DFT results

We ran r2SCAN on Zn₆ZrHfY₄ (space group C2/m, #12) and found that its DOS within ~0.4 eV of EF is 0.815 states/eV per atom. When Ba₂SeH₂ (space group I4/mmm, #139) is calculated with HISS, the effective mass of electrons is 0.46 m_e. When KMg₄SbBi₂ (space group P4/mmm, #123) (+0.8% uniaxial strain along [001]) is calculated with PBEsol, the ΔE vs. the undeformed cell is 0.209 meV atom⁻¹ and the uniaxial stress (+ tensile, − compressive) is 0.270 GPa. We ran SevenNet-0 (machine-learned potential) on ZrSi3C4 (space group P-4m2) (remark: doubtful: the cell is unstable against strain in DFT) and found that its shear modulus (VRH average) is 67.27 GPa, its VRH Young's modulus is 181.1 GPa, its elastic tensor component C11 is 346.6 GPa, its elastic tensor component C12 is 68.43 GPa, its elastic tensor component C13 is 161.9 GPa and its elastic tensor component C33 is 285.2 GPa.